Simulation summary

r2SCAN gives the (112) orthorhombic YFeB2 surface [Pnma] a surface energy σ of 1.94 J m⁻².
r²SCAN+rVV10 gives K2BaGa4Si8Te24 [P422] a formation energy of -0.36 eV atom⁻¹.
HSE06 predicts that PbSe [Cmcm] has a calculated bandgap of 1.25 eV. Measurements on PbSe (Fm-3m) find a band gap of 0.28 eV (300 K, direct).
r²SCAN+rVV10 gives cubic Li7Ni8CuBi8 [Fm-3m] a G of 39 GPa and an E of 95 GPa.